transition-state theory on rev-vdW-DF2//r²SCAN+rVV10 run on Ru (0001), bare, reaction Ru(tmm)(CO)3 → Ru(tmm)(CO)2* + CO* (Ru(tmm)(CO)3 = tricarbonyl(trimethylenemethane)ruthenium) at a full inhibitor layer of bis(dimethylamino)dimethylsilane (bound by SiMe2(NMe2)2 → SiC6H17N2* + ½ H2; 1.9 per nm²), 1.57 nm² cell, gas at 10 Pa (remark: not checked against measurements; from a constrained structure, not a true saddle; the inhibitors move aside, over an unknown barrier; the top may be a constrained point on the way into the layer; with estimated vibrations) finished: log10 of the rate constant of the reaction from the adsorbed state in s⁻¹ (250 °C) = -2.2
transition-state theory on rev-vdW-DF2//r²SCAN+rVV10 run on a-SiO2 with an OH site density of 4.1 sites/nm², reaction O-H* + Ru(chd)(CO)3 → O-Ru(CO)3(chd·H)* (Ru(chd)(CO)3 = tricarbonyl(1,3-cyclohexadiene)ruthenium) at a full inhibitor layer of acetic acid (bound by AcOH + OH* → C2H3O2* + H2O; 3.4 per nm²), less one molecule per cell,, 1.45 nm² cell, gas at 10 Pa (remark: not checked against measurements; an unconfirmed saddle; one patch of a glass that a learned potential made; the slab has a lower form; with estimated vibrations) finished: log10 of the rate constant of the reaction from the adsorbed state in s⁻¹ (250 °C) = -0.7
transition-state theory on optB88-vdW//r²SCAN+rVV10 run on amorphous Al2O3 with 7.2 OH per nm², reaction [CHO2]* + MoO2Cl2 → Cl* + [CHO2]MoO2Cl* at a full inhibitor layer of HCOOH (bound by HCOOH + OH* → CHO2* + H2O; 4.5 per nm²), 1.11 nm² cell, gas at 10 Pa (remark: not checked against measurements; an unconfirmed saddle; one patch of a glass that a learned potential made; the slab has a lower form; with estimated vibrations) finished: log10 of the rate constant of the reaction from the adsorbed state in s⁻¹ (400 °C) = 1.9
transition-state theory on optB88-vdW//r²SCAN+rVV10 run on Cu (111), bare, reaction HfCp(NMe2)3 → Hf(C5H5)(NMe2)2* + NMe2* (HfCp(NMe2)3 = (cyclopentadienyl)tris(dimethylamido)hafnium) at a full inhibitor layer of 1-hexyne (bound by BuCCH → C6H9* + ½ H2; 6.1 per nm²), 1.48 nm² cell, gas at 10 Pa (remark: not checked against measurements; a surface atom is drawn up, over an unknown barrier; from a constrained structure, not a true saddle; its electronic state is in doubt; with estimated vibrations) finished: log10 of the rate constant of the reaction from the adsorbed state in s⁻¹ (250 °C) = -29.3
transition-state theory on rev-vdW-DF2//r²SCAN+rVV10 run on amorphous Si3N4 film surface with NH2 and NH site densities of 4.3 and 4.3 nm⁻², respectively, reaction [C5H7O2]* + MoOF4 → F* + [C5H7O2]MoOF3 at a full inhibitor layer of acetylacetone (enol) (bound by Hacac + NH2* → C5H7O2* + NH3; 3.4 per nm²), less one molecule per cell,, 1.16 nm² cell, gas at 10 Pa (remark: not checked against measurements; an unconfirmed saddle; its edge-sharing tetrahedra may be unusually reactive; one patch of a glass that a learned potential made; the slab has a lower form; with estimated vibrations) finished: log10 of the rate constant of the reaction from the adsorbed state in s⁻¹ (400 °C) = -4.6
transition-state theory on optB88-vdW//r²SCAN+rVV10 run on bare W(110), reaction Mo(cht)(CO)3 → Mo(cht)(CO)2* + CO* (Mo(cht)(CO)3 = tricarbonyl(cycloheptatriene)molybdenum) at a full inhibitor layer of acetic acid (bound by AcOH → C2H3O2* + ½ H2; 7.4 per nm²), 1.48 nm² cell, gas at 10 Pa (remark: not checked against measurements; from a constrained structure, not a true saddle; with estimated vibrations) finished: log10 of the rate constant of the reaction from the adsorbed state in s⁻¹ (250 °C) = -51.7
transition-state theory on optB88-vdW//r²SCAN+rVV10 run on Mo (110), bare, reaction [CH2O]* + HfCl4 → Cl* + [CH2O]HfCl3* at a full inhibitor layer of trimethoxy(propyl)silane (bound by Si(nPr)(OMe)3 → SiC5H13O2* + CH2O* + ½ H2; 2.0 per nm²), 1.54 nm² cell, gas at 10 Pa (remark: not checked against measurements; with estimated vibrations) finished: log10 of the rate constant of the reaction from the adsorbed state in s⁻¹ (250 °C) = 3.6
transition-state theory on rev-vdW-DF2//r²SCAN+rVV10 run on bare TiN(100) slab, reaction Mo(PhEt)2 → C16H19Mo* + H* (by C-H scission, on the surface's metal atoms; Mo(PhEt)2 = bis(ethylbenzene)molybdenum) at a full inhibitor layer of bis(dimethylamino)dimethylsilane (bound by SiMe2(NMe2)2 → SiC4H12N* + C2H6N*; 1.1 per nm²), less one molecule per cell,, 1.78 nm² cell, gas at 10 Pa (remark: not checked against measurements; from a constrained structure, not a true saddle; with estimated vibrations) finished: log10 of the rate constant of the reaction from the adsorbed state in s⁻¹ (250 °C) = 3.9